Calculated properties

Calculations on As_Si at the ZrSi2(010)/Si(001) interface (1.69×10¹⁴ per cm²) with DFT-r2SCAN (remark: the contact is strongly strained; an idealized interface; this method failed its lab check) yield an E(impurity at interface) − E(impurity in bulk Si) of -0.64 eV, a bulk-to-interface segregation energy ΔE_seg (ZrSi2 bulk reference) of 0.20 eV and a partition energy in ZrSi2 relative to Si of -0.84 eV.

Calculations on P-3m1 Cs2PtC2(11-20) on P2/c InNbO4(010) with r2SCAN+rVV10 with HSE06 band edges yield a valence band offset of Cs2PtC2 with respect to InNbO4 of 3.48 eV and a conduction band offset of Cs2PtC2 with respect to InNbO4 of 0.12 eV.

With DFT-r2SCAN, we obtain for crystalline AuNb in contact with a-HfO2, with 2 interfacial O atoms per nm² (remark: a learned potential made the glass; this method failed its lab check) an effective workfunction Φ_eff of 4.161 eV.

Calculations on the interface between Pt2Sn3 and ZnO(000-1) with DFT-r2SCAN yield an energy per unit interface area of 1.13 J/m².

Calculations on the interface between Nb3Ir and InGaAs2(001) with r2SCAN with HSE06 band edges (remark: this method failed its lab check) yield an n-type Schottky barrier height of -0.01 eV and a p-type Schottky barrier height of 0.53 eV.

Calculations on SnO2(100) (P42/mnm) with an YPtSb(110) (F-43m) overlayer with r2SCAN+rVV10 with HSE06 band edges yield a valence band offset of YPtSb with respect to SnO2 of 3.43 eV and a conduction band offset of YPtSb with respect to SnO2 of 1.22 eV.

With r2SCAN+rVV10, we obtain for Y3Al5O12(110) (Ia-3d) grown on TiPtSn(110) (F-43m) a W_sep of 2.26 J/m², a shortest nearest-neighbor distance across the interface of 1.78 Å and an interfacial dipole of -1.84 eV.

Calculations on the Ta2GaC(0001) (P63/mmc)/GaPO4(0001) (P3121) contact with r2SCAN+rVV10 with HSE06 band edges (remark: this method failed a lab check: a barrier's change between two metals on one substrate) yield an n-type Schottky barrier height of 1.80 eV and a p-type Schottky barrier height of 4.91 eV.